Computed values

compound & symmetry & system & functional & result \\
\hline
PdCuAu3 & Cm, no. 8 & - & DFT-r2SCAN & volume per atom 15.9 Å³/atom \\
La2PdCu3Zn4 & P-4m2, no. 115 & Au_Cu defect (5-fold site), 1 in 12 & PET-OMat-S (machine-learned potential) & energy of substitution -0.84 eV \\